Computed values

[HISS] m-hafnia, N_i–Ti_Hf complex, spin-polarized, total moment 0 μB at charge state +3 and 1 μB at charge state +2, not the lowest-energy structure but a metastable one at charge state +3 (remark: the host also self-traps holes; such values missed their lab check): vertical emission energy if radiative (hole capture at charge +2) = 0.15 eV, vertical photoionization energy (hole release from charge +3) = 3.22 eV
[r2SCAN] gallium(III) nitride, V_Ga–Al_Ga complex, overall spin moment 1 μB when the defect charge is -2, 0 μB when it is -3 (remark: such energies were too low in their lab check): vertical emission energy if radiative (electron capture at charge -2) = 0.13 eV, vertical photoionization energy (electron release from charge -3) = 0.96 eV, vertical emission energy if radiative (hole capture at charge -3) = 1.40 eV, vertical photoionization energy (hole release from charge -2) = 2.23 eV